Compound, Space group, System, Method, Remark, Result
free-standing β-Ga2O3 (100) slab (C2/m phase) with 6 cation layers, -, "indexing cell 12.2 × 3.0 × 5.8 Å, surface cell 2×1, NH3 coverage per face: 2 per 35 Å²", r2SCAN+rVV10, not checked against measurements, "surface energy σ (mean of both faces, relative to the crystal and free NH3 at 0 K) 0.21 J/m^2; energy relative to the bulk β (C2/m) phase and free NH3 at 0 K 39.1 meV per cation; reaction energy per NH3 taken up by the bare film (negative if exothermic) -0.746 eV"
ZrO2 (polar orthorhombic Pca2₁) doped with In on 6.25% of the cation sublattice and charge-balanced by vacancies on 1.56% of O sites, -, "(111) film with ε_xx = ε_yy = 0% in the film plane, one quasirandom Zr30In2O63 supercell, monodomain, index 1 for the long axis, index 3 for the polarization direction relative to fluorite", PBEsol, not checked against measurements, elastic stiffness C11 345 GPa; elastic stiffness C22 364 GPa; elastic stiffness C33 363 GPa; elastic stiffness C23 127 GPa; elastic stiffness C13 112 GPa; elastic stiffness C12 141 GPa
Al(C2H5)3F* dissociation to Al(C2H5)3* + F* on the IrAl(110) surface exposing both Al and Ir, -, -, r2SCAN+rVV10//rev-vdW-DF2, the same calculation in rev-vdW-DF2 missed its lab check; a bond is so stretched that an adsorbate may be little more than its pieces, transition-state energy relative to the adsorbed reactant 1.49 eV
VSi2, P6222, "free-standing 0.84 nm thick (0001) film, 4 atomic layers, 300 K, current along [10-10]", r²SCAN, "not checked against measurements; magnetic here, unlike the bulk, perhaps spuriously", conductance per unit width in the ballistic limit (Fermi energy shifted by -0.2 eV) 2.98 G₀/nm; conductance per unit width in the ballistic limit (Fermi energy shifted by -0.1 eV) 2.64 G₀/nm; conductance per unit width in the ballistic limit (Fermi energy shifted by +0.1 eV) 3.60 G₀/nm; conductance per unit width in the ballistic limit (Fermi energy shifted by +0.2 eV) 4.87 G₀/nm